Task: estimate the DFT-r2SCAN result for PdPt5Sn2 in Pbam.
Answer: bare plasma frequency ωpl 2.12 eV, Fermi-surface rms average of vF 3.12 ×10⁵ m/s, ρλ 37.5 ×10⁻¹⁶ Ω m², minimum plasma frequency 1.96 eV, largest principal value of ωp 2.39 eV and ρλ along the most favorable axis 27.2 ×10⁻¹⁶ Ω m²

Task: estimate the DFT-r2SCAN result for Co₃Sn₄ in C2/m.
Answer: bare plasma frequency ωpl 2.83 eV, Fermi-surface rms average of vF 3.38 ×10⁵ m/s, ρλ 23.1 ×10⁻¹⁶ Ω m², minimum plasma frequency 1.81 eV, largest principal value of ωp 3.81 eV and ρλ along the most favorable axis 13.7 ×10⁻¹⁶ Ω m²

Task: estimate the DFT-r2SCAN result for L12 MnNi₃.
Answer: bare plasma frequency ωpl 5.90 eV, Fermi-surface rms average of vF 5.79 ×10⁵ m/s, ρλ 9.53 ×10⁻¹⁶ Ω m² and transport spin polarization Pt 56 %

Q: What does DFT-r2SCAN give for V2IrC in R3m?
A: The bare plasma frequency ωpl is 4.03 eV, the Fermi-surface rms average of vF is 4.20 ×10⁵ m/s, the ρλ is 15.1 ×10⁻¹⁶ Ω m², the minimum plasma frequency is 2.67 eV, the largest principal value of ωp is 4.56 eV and the ρλ along the most favorable axis is 12.9 ×10⁻¹⁶ Ω m².

Q: What does DFT-r2SCAN give for Mg₆AgGa₃ in P2₁/m?
A: The bare plasma frequency ωpl is 4.79 eV, the Fermi-surface rms average of vF is 7.35 ×10⁵ m/s, the ρλ is 17.0 ×10⁻¹⁶ Ω m², the minimum plasma frequency is 4.25 eV, the largest principal value of ωp is 5.16 eV and the ρλ along the most favorable axis is 14.6 ×10⁻¹⁶ Ω m².

Task: estimate the DFT-r2SCAN result for ScNiPtGa in P-3m1.
Answer: bare plasma frequency ωpl 4.39 eV, Fermi-surface rms average of vF 4.47 ×10⁵ m/s, ρλ 12.6 ×10⁻¹⁶ Ω m², minimum plasma frequency 3.33 eV, largest principal value of ωp 4.84 eV and ρλ along the most favorable axis 10.6 ×10⁻¹⁶ Ω m²

Q: What does DFT-r2SCAN give for Mn₅Fe₅C₄ in P1?
A: The bare plasma frequency ωpl is 2.20 eV, the Fermi-surface rms average of vF is 2.05 ×10⁵ m/s, the ρλ is 22.8 ×10⁻¹⁶ Ω m², the minimum plasma frequency is 2.07 eV, the largest principal value of ωp is 2.33 eV and the ρλ along the most favorable axis is 20.9 ×10⁻¹⁶ Ω m².

Q: What does DFT-r2SCAN give for Y₂Pd₃Al in P6₃/mmc?
A: The bare plasma frequency ωpl is 3.56 eV, the Fermi-surface rms average of vF is 3.81 ×10⁵ m/s, the ρλ is 16.2 ×10⁻¹⁶ Ω m², the minimum plasma frequency is 2.98 eV, the largest principal value of ωp is 4.49 eV and the ρλ along the most favorable axis is 10.0 ×10⁻¹⁶ Ω m².